{"compound": "LiFeBr4", "space_group": "I-4, #82", "method": "AM05", "net magnetization [μB/atom]": 0.83}